Simulation summary

Crystal & Theory & Undoped Seebeck coefficient α at 900 K (scattering rate ∝ DOS) [uV/K] \\
\hline
chalcopyrite silver selenogallate & HSE06 + spin-orbit coupling & -763 \\